Calculated properties

At the optB88-vdW level, orthorhombic P2Se5 in Fdd2, No. 43 (remark: doubtful: the gap is so narrow that the bands may be inverted) shows a hole mass (harmonic mean over directions) of 0.960 m_e. At the r2SCAN level, tetragonal Al4As2PSb in I-4, No. 82 (+1.6% isotropic strain within the (110) plane) shows a hole mass (harmonic mean over directions) of 0.267 m_e, an energy relative to the unstrained cell of 5.805 meV/atom and a mean in-plane stress, positive in tension of 2.411 GPa. At the PBEsol level, tetragonal NbO4Sc in P-4m2, No. 115 (at the lattice parameters of YNbO4) (remark: doubtful) shows a hole mass (harmonic mean over directions) of 1.679 m_e. At the PBEsol level, cubic O6PbSbTa in F-43m, No. 216 (remark: doubtful) shows a hole mass (harmonic mean over directions) of 1.604 m_e. At the RPBE level, trigonal MgMn2Te3 in P-3m1, No. 164 (remark: doubtful: the gap is so narrow that the bands may be inverted) shows a hole mass (harmonic mean over directions) of 0.279 m_e. At the LDA level, rhombohedral Br3Cs2F3In2 in R3m, No. 160 ((0001) biaxial strain, ε_∥ = +3.6%, ε_⊥ = 0) shows a hole mass (harmonic mean over directions) of 1.294 m_e, an energy relative to the unstrained cell of 11.33 meV/atom and a mean in-plane stress, positive in tension of 1.786 GPa. According to PBE, trigonal ordered MgSe0.75Te0.25 in P3m1, No. 156 has a hole mass (harmonic mean over directions) of 0.512 m_e. At the PBE level, hexagonal CO4Si in P63mc, No. 186 (remark: doubtful) shows a hole mass (harmonic mean over directions) of 1.341 m_e. At the optB88-vdW level, rhombohedral GeLi2MoO6 in R-3, No. 148 (under an applied pressure of 2 GPa) shows a hole mass (harmonic mean over directions) of 1.963 m_e. At the SCAN level, tetragonal O6PbSr2Ti in P4/mmm, No. 123 shows a hole mass (harmonic mean over directions) of 0.522 m_e. At the r2SCAN level, SiGe5N8 in Pm (+1.5% biaxial strain in the (001) plane) (remark: doubtful) shows a hole mass (harmonic mean over directions) of 1.462 m_e. According to PBEsol, PdF2-type F2Mg (under an applied pressure of 20 GPa) (remark: doubtful) has a hole mass (harmonic mean over directions) of 2.579 m_e. At the PBEsol level, InGaO3 in R-3 (+1.6% biaxial strain in the (0001) plane) (remark: doubtful) shows a hole mass (harmonic mean over directions) of 2.117 m_e. At the vdW-DF level, rhombohedral Li2O6SbTa in R3, No. 146 (remark: doubtful) shows a hole mass (harmonic mean over directions) of 2.381 m_e. According to GFN1-xTB (tight binding), monoclinic GeN4Si2 in P21/m, No. 11 ((100) biaxial strain, ε_∥ = +2.4%, ε_⊥ = 0) has a hole mass (harmonic mean over directions) of 2.212 m_e, an energy relative to the unstrained cell of 16.46 meV/atom and a mean in-plane stress, positive in tension of 8.816 GPa. At the PBE level, trigonal LaLuO3 in P-3m1, No. 164 shows a hole mass (harmonic mean over directions) of 3.785 m_e. According to PBE+D3(BJ), In3GaSe4 in P3m1 (+2% uniaxial strain along [11-20]) (remark: doubtful: the gap is so narrow that the bands may be inverted) has a hole mass (harmonic mean over directions) of 0.084 m_e. At the non-SCC DFTB+LJ (tight binding) level, a two-dimensional structure of MoS2 (uniaxial ε = +0.5% along the shortest lattice translation) shows a hole mass (harmonic mean over directions) of 0.683 m_e, an energy relative to the unstrained cell of 0.333 meV/atom and a uniaxial stress, positive in tension of 0.677 N/m. According to PBE, zinc-blende SZn (-1.2% isotropic strain within the (001) plane) has a hole mass (harmonic mean over directions) of 0.366 m_e, an energy relative to the unstrained cell of 1.788 meV/atom and a mean in-plane stress, positive in tension of -1.096 GPa. Experiment gives unstrained SZn (zincblende, F-43m) a hole mass of 0.59 m_e (300 K). According to WC, monoclinic AlGa3In2N6 in Cm, No. 8 has a hole mass (harmonic mean over directions) of 0.331 m_e. At the r2SCAN level, a two-dimensional structure of MgO8Sn6Zn shows a hole mass (harmonic mean over directions) of 6.087 m_e. According to r2SCAN, orthorhombic ordered Mg0.4Zn0.6O in Imm2, No. 44 ((001) biaxial strain, ε_∥ = +1%, ε_⊥ = 0) has a hole mass (harmonic mean over directions) of 1.272 m_e, an energy relative to the unstrained cell of 2.077 meV/atom and a mean in-plane stress, positive in tension of 2.817 GPa. According to GLLB-SC, cubic HfMg2O6Sn in Fm-3m, No. 225 (under an applied pressure of 4.5 GPa) (remark: doubtful) has a hole mass (harmonic mean over directions) of 2.184 m_e. According to r2SCAN, karrooite (MgTi2O5) in Cmcm has a hole mass (harmonic mean over directions) of 1.076 m_e. According to PBE+D3(BJ), trigonal SSeSi in P3m1, No. 156 has a hole mass (harmonic mean over directions) of 0.539 m_e, a shear modulus (Hill average) of 31.70 GPa, a Young's modulus (Hill average) of 76.92 GPa, an elastic constant C11 of 182.7 GPa and an elastic constant C12 of 41.19 GPa. At the PBEsol level, monoclinic AlGa5In2N8 in Cm, No. 8 shows a hole mass (harmonic mean over directions) of 0.431 m_e. According to LDA, Pb8SeTe7 in C2/m (-1.6% uniaxial strain along [010]) has a hole mass (harmonic mean over directions) of 0.072 m_e, an energy relative to the unstrained cell of 1.466 meV/atom and a uniaxial stress, positive in tension of -0.933 GPa. According to PBE, monoclinic ordered Ga0.5Al0.5N in Cm, No. 8 has a hole mass (harmonic mean over directions) of 0.651 m_e. According to GLLB-SC, rhombohedral GaO3Sc in R32, No. 155 (under an applied pressure of 8 GPa) (remark: doubtful) has a hole mass (harmonic mean over directions) of 1.609 m_e. According to PBEsol, RbGaO2 in Fd-3m (-1% biaxial strain in the (001) plane) (remark: doubtful) has a hole mass (harmonic mean over directions) of 1.973 m_e and a mean in-plane stress, positive in tension of -0.236 GPa. At the PBE level, rhombohedral Al7As4Sb3 in R3m, No. 160 (-1.5% isotropic strain within the (0001) plane) shows a hole mass (harmonic mean over directions) of 0.257 m_e, an energy relative to the unstrained cell of 4.912 meV/atom and a mean in-plane stress, positive in tension of -2.005 GPa. At the revPBE level, orthorhombic Hf2LaO7Sc in Immm, No. 71 (ordered, space group C2, 67% unlike pairs) (remark: doubtful: the cells may differ in a second way, such as a distortion that only some of them made, so their differences needn't come from the stated change) shows a hole mass (harmonic mean over directions) of 1.354 m_e.